Computed values

gaseous BCl2Br, name: bromodichloroborane / r2SCAN-D4//ωB97X-D3(BJ) / adiabatic ionization energy 10.58 eV
gaseous YFCl, name: chlorofluoroyttrium / ωB97M-V//ωB97X-D3(BJ) (remark: not checked against measurements) / adiabatic ionization energy 6.48 eV
gaseous W(CO)(NO), name: carbonyl(nitrosyl)tungsten / CCSD(T)//ωB97X-D3(BJ) (remark: not checked against measurements; spin-contaminated; a ground state's spin is unsure) / adiabatic ionization energy 7.47 eV
gaseous CF3CFCF2CF2CF2CF3 / ωB97M-V//ωB97X-D3(BJ) (remark: not checked against measurements) / adiabatic ionization energy (the cation is rearranged) 9.31 eV
gaseous Sn(vinyl)4, name: tetravinyltin / B2GP-PLYP-D3(BJ)//ωB97X-D3(BJ) (remark: not checked against measurements) / adiabatic ionization energy 8.54 eV
gaseous AlF3(CO), name: carbonyltrifluoroaluminium / PBE0-D3(BJ)//ωB97X-D3(BJ) (remark: not checked against measurements; DFT may falsely share the charge between the ion's pieces) / adiabatic ionization energy (the cation is in loosely held pieces) 12.62 eV
gaseous CF3SO3H, name: trifluoromethanesulfonic acid / r2SCAN-D4//ωB97X-D3(BJ) / adiabatic ionization energy 11.01 eV
gaseous ZnMe(CF3), name: methyl(trifluoromethyl)zinc / PBE0-D3(BJ)//ωB97X-D3(BJ) (remark: not checked against measurements) / adiabatic ionization energy 9.48 eV / adiabatic electron affinity 0.17 eV / anion vertical detachment energy 1.16 eV
gaseous TaCl5(SMe2), name: pentachloro(dimethyl sulfide)tantalum / B2GP-PLYP-D3(BJ)//ωB97X-D3(BJ) (remark: not checked against measurements; DFT may falsely share the charge between the ion's pieces) / adiabatic ionization energy (the cation is in loosely held pieces) 8.99 eV
gaseous WF2Cl, name: chlorodifluorotungsten / ωB97M-V//ωB97X-D3(BJ) (remark: not checked against measurements; a ground state's spin is unsure) / adiabatic ionization energy 8.41 eV
gaseous CFClBr, name: bromochlorofluoromethyl radical / PBE0-D3(BJ)//ωB97X-D3(BJ) / adiabatic ionization energy 8.12 eV
gaseous MoO2Cl(OiPr), name: chloro(isopropoxo)dioxomolybdenum / ωB97M-V//ωB97X-D3(BJ) (remark: not checked against measurements; the ion is at best metastable) / adiabatic ionization energy 10.23 eV
gaseous AlH2(py), name: dihydrido(pyridine)aluminium / ωB97M-V//ωB97X-D3(BJ) (remark: not checked against measurements) / adiabatic ionization energy 5.20 eV
gaseous GeH(iBu), name: hydrido(isobutyl)germanium / ωB97M-V//ωB97X-D3(BJ) (remark: not checked against measurements) / adiabatic ionization energy 7.87 eV
gaseous SnCl3(NSi2H6), name: trichloro(disilylamido)tin / PBE0-D3(BJ)//ωB97X-D3(BJ) (remark: not checked against measurements; the ion is at best metastable) / adiabatic ionization energy 9.18 eV
gaseous WF5(NEt2), name: (diethylamido)pentafluorotungsten / B2GP-PLYP-D3(BJ)//ωB97X-D3(BJ) (remark: not checked against measurements; the ion is at best metastable) / adiabatic ionization energy 9.13 eV
gaseous AsBr3, name: arsenic tribromide / B2GP-PLYP-D3(BJ)//ωB97X-D3(BJ) (remark: not checked against measurements) / adiabatic ionization energy 9.70 eV / vertical electron affinity 0.64 eV / adiabatic electron affinity 1.99 eV / anion vertical detachment energy 3.78 eV
gaseous CuCl(OH), name: chloro(hydroxo)copper / r2SCAN-D4//ωB97X-D3(BJ) (remark: not checked against measurements; a ground state's spin is unsure) / adiabatic ionization energy 10.38 eV
gaseous SiH3OO, name: silylperoxyl radical / r2SCAN-D4//ωB97X-D3(BJ) (remark: the ion is at best metastable) / adiabatic ionization energy 9.37 eV
gaseous TaCl4(NHMe2), name: tetrachloro(dimethylamine)tantalum / ωB97M-V//ωB97X-D3(BJ) (remark: not checked against measurements) / adiabatic ionization energy 6.72 eV
gaseous FeBr2(CO)2, name: dibromodicarbonyliron / B2GP-PLYP-D3(BJ)//ωB97X-D3(BJ) (remark: not checked against measurements; a ground state's spin is unsure) / adiabatic ionization energy 8.78 eV
gaseous PtOBr2, name: dibromooxoplatinum / CCSD(T)//ωB97X-D3(BJ) (remark: not checked against measurements; a ground state's spin is unsure) / adiabatic ionization energy 9.31 eV / vertical electron affinity 3.61 eV / adiabatic electron affinity 3.83 eV
gaseous Zn(OSiH3), name: (siloxo)zinc / B2GP-PLYP-D3(BJ)//ωB97X-D3(BJ) (remark: not checked against measurements; the ion is at best metastable) / adiabatic ionization energy 8.72 eV
gaseous 1,4-C6H4(NH2)2, name: 1,4-diaminobenzene / r2SCAN-D4//ωB97X-D3(BJ) / adiabatic ionization energy 6.43 eV
gaseous B(CF3)3, name: tris(trifluoromethyl)borane / B2GP-PLYP-D3(BJ)//ωB97X-D3(BJ) (remark: not checked against measurements; the ion is at best metastable) / adiabatic ionization energy (the cation is rearranged) 10.30 eV
gaseous CFBrI2, name: bromofluorodiiodomethane / PBE0-D3(BJ)//ωB97X-D3(BJ) (remark: not checked against measurements) / adiabatic ionization energy (the cation is rearranged) 9.10 eV / vertical electron affinity 1.14 eV / adiabatic electron affinity 1.92 eV / anion vertical detachment energy 2.70 eV
gaseous NiBr2, name: nickel dibromide / r2SCAN-D4//ωB97X-D3(BJ) (remark: not checked against measurements; a ground state's spin is unsure; an electronic state is unsure) / adiabatic ionization energy (the cation is rearranged) 10.58 eV
gaseous MoF3Cl2, name: dichlorotrifluoromolybdenum / CCSD(T)//ωB97X-D3(BJ) (remark: not checked against measurements) / adiabatic ionization energy 9.55 eV / vertical electron affinity 3.18 eV / adiabatic electron affinity 3.71 eV / anion vertical detachment energy 4.09 eV
gaseous SiBr2I2, name: dibromodiiodosilane / PBE0-D3(BJ)//ωB97X-D3(BJ) (remark: not checked against measurements) / adiabatic ionization energy (the cation is rearranged) 9.17 eV / vertical electron affinity 0.68 eV / adiabatic electron affinity 1.72 eV / anion vertical detachment energy 2.80 eV
gaseous BCl(NHMe), name: chloro(methylamido)boron / ωB97M-V//ωB97X-D3(BJ) (remark: not checked against measurements) / adiabatic ionization energy 6.47 eV
gaseous InCl3(AsH3), name: (arsine)trichloroindium / r2SCAN-D4//ωB97X-D3(BJ) (remark: not checked against measurements; DFT may falsely share the charge between the ion's pieces) / adiabatic ionization energy (the cation is in loosely held pieces) 9.42 eV
gaseous GaH2Br, name: bromodihydridogallium / ωB97M-V//ωB97X-D3(BJ) (remark: not checked against measurements) / adiabatic ionization energy 10.08 eV / vertical electron affinity 0.22 eV / adiabatic electron affinity 0.80 eV / anion vertical detachment energy 1.77 eV